r2SCAN+rVV10 predicts that a surface Si atom (bonded to 4 O, and to C of the adsorbate; 2.9 Å below the adsorbate-free surface's top heavy atom) beside intact adsorbed 1,3-dimethylimidazol-2-ylidene on amorphous SiO2 with 4.1 F per nm² (coverage 0.69 per nm²) (remark: one small patch, and a learned potential made the glass; the surface is metastable, as it has a lower form) has a shortest bond length Si-O of 1.68 Å, a longest bond length Si-O of 1.72 Å and a bond length Si-C (to the adsorbate) of 2.01 Å.